Computed values

Calculations on the reaction SiCl2SiCl3* → SiCl3* + SiCl2* on Co/Si-terminated CoSi2(110) with harmonic transition-state theory on rev-vdW-DF2 (remark: this method missed its lab check on barriers) yield a 200 °C forward rate constant, log10(k/s⁻¹) of 6.5, a 300 °C forward rate constant, log10(k/s⁻¹) of 7.6, a 400 °C forward rate constant, log10(k/s⁻¹) of 8.4 and a log10 of the reverse rate constant in s⁻¹ at 300 °C, per site at unit coverages of 3.5.
With harmonic transition-state theory on RPBE//rev-vdW-DF2, we obtain for the reaction Rh(acac)(CO)2* → Rh(acac)(CO)* + CO* on Rh(111) precovered with 5.7 NH per nm² (1.57 nm² cell, acac: acetylacetonate) (remark: may be too fast, as any rise to the separated fragments isn't counted) a 200 °C forward rate constant, log10(k/s⁻¹) of 9.8, a 300 °C forward rate constant, log10(k/s⁻¹) of 10.4, a 400 °C forward rate constant, log10(k/s⁻¹) of 10.8 and a common logarithm of the reaction probability per surface collision from the gas phase at 300 °C, layer blocking not included of -7.2.
Calculations on the reaction Ru(EtCp)2* → Ru(cyclo[C(CHCH3)CHCHCHCH])(EtCp)* + H* on Ru(0001) precovered with 7.5 O per nm² (1.59 nm² cell) with harmonic transition-state theory on r2SCAN+rVV10//rev-vdW-DF2 (remark: the same calculation in rev-vdW-DF2 missed its lab check on clean surfaces' barriers; the barrier may be too high, as the path starts above the reactants' lowest state; may be too fast, as any rise to the separated fragments isn't counted) yield a 200 °C forward rate constant, log10(k/s⁻¹) of 4.2, a 300 °C forward rate constant, log10(k/s⁻¹) of 5.8 and a 400 °C forward rate constant, log10(k/s⁻¹) of 6.8.
Calculations on the reaction SiHCH2CHCH2(a) → SiCH2CHCH2(a) + H(a) on δ-Ni2Si(100), Ni termination, b < a < c axis convention with harmonic transition-state theory on rev-vdW-DF2 (remark: this method missed its lab check on barriers) yield a 200 °C forward rate constant, log10(k/s⁻¹) of 10.9, a 300 °C forward rate constant, log10(k/s⁻¹) of 11.5, a 400 °C forward rate constant, log10(k/s⁻¹) of 11.8 and a log10 of the reverse rate constant in s⁻¹ at 300 °C, per site at unit coverages of 10.3.